r2SCAN run on Mn2Se2S (#2) finished: magnetic moment per atom = 1.60 μ_B/atom
PBEsol+DMFT at 600 K with U = 5.5 eV run on La2YMn3P3O3 (#59), u: 5.5, double counting: following, kelvin: 600 finished: spectral weight on magnetic ions normalised to the total at the poorer edge of the DMFT energy gap, assigned 0 if there is no gap or a broad band sets it = 39 %
r2SCAN run on manganese chromium oxide (Mn3Cr2O8) (#12) finished: mass density = 4.77 g/cm^3, E_hull (compound itself excluded from the hull) = 100 meV atom⁻¹, E_coh = 5.13 eV/atom, density of states at the Fermi level = 0.27 per eV per atom
r2SCAN run on La2Si2Sb (#166) finished: mean atomic volume = 26.8 Å³/atom
PBE run on Ba(IO3)2 (#15) finished: mass density = 4.28 g/cm^3, E_hull (compound itself excluded from the hull) = 45 meV atom⁻¹, E_coh = 3.59 eV/atom; vs lab value: density 5.23 g/cm³ (293 K)
r2SCAN run on Ba2RuH4 (I4/mmm) finished: magnetic moment per atom = 0.00 μ_B/atom
r2SCAN run on potassium uranium fluoride (KUF4) (#62) (remark: the magnetic order is undecided) finished: magnetic moment per atom = 0.00 μ_B/atom
r2SCAN run on intermetallic Mn2Ni2Cu (#107) finished: K0 = 160 GPa
r2SCAN run on EuSO4 (Cmcm) finished: mass density = 4.74 g/cm^3, E_hull (compound itself excluded from the hull) = 5 meV atom⁻¹, E_coh = 5.10 eV/atom; vs lab value: EuSO4 (BaSO4 type, Pnma): density 5.409 g/cm³ (X-ray diffraction)
HSEsol run on Lu2O2IF (#129) finished: magnetic moment per atom = 0.00 μ_B/atom
r2SCAN run on intermetallic Gd4Pd9Sn3 (#221) (remark: the magnetic order is undecided) finished: magnetic moment per atom = 0.91 μ_B/atom
r2SCAN run on europium iron oxide (Eu3FeO6) (#36) finished: mass density = 7.16 g/cm^3, E_hull (compound itself excluded from the hull) = -6 meV atom⁻¹, E_coh = 5.63 eV/atom
r2SCAN+rVV10 run on cesium iron gallium sulfide (Cs2FeGaS4) (#5) finished: formation energy per atom = -1.13 eV/atom
PBEsol+U+V run on manganese iron oxide (MnFe2O4) (#74), element: Mn finished: average linear-response Hubbard U = 6.96 eV, metal–ligand Hubbard ⟨V⟩ (LR) = 0.91 eV, d-orbital contribution to the valence band maximum from PBEsol+U+V = 32 %
r2SCAN run on zirconium phosphide (ZrP2) (#62) finished: K0 = 131 GPa
r2SCAN run on K7NbSiSe8 (#81) finished: formation energy per atom = -1.23 eV/atom